Computed values

Crystal  Symmetry  Case  Method  Result
Fe5Al4Si  P4/mmm  (110)-plane biaxial strain: +1.5%  PET-OMat-S (machine-learned potential)  wavenumber of the lowest-lying optical phonon at the Brillouin zone centre (negative if imaginary) 95.11 cm-1
Ba2Rh  P-3m1  -  PBEsol  ΘD (elastic) 95.25 K